α-Ga2O3 (R-3c) with Nb on 1.56% of the Ga sites (6.5×10²⁰ cm⁻³) (periodic array of neutral dopants, at the undoped r2SCAN lattice, no spin-orbit coupling) was studied in TASK on r2SCAN geometries (remark: not checked against measurements), where its calculated mean energy of the majority-spin Nb d level in the gap (above the valence band edge) equals 4.47 eV, its calculated bottom of the majority-spin Nb d level in the gap (above the valence band edge) equals 4.47 eV, its calculated top of the majority-spin Nb d level in the gap (above the valence band edge) equals 4.47 eV, its filling of the majority-spin Nb d level in the gap equals 99 % and its share on Nb of the majority-spin Nb d level in the gap equals 81 %.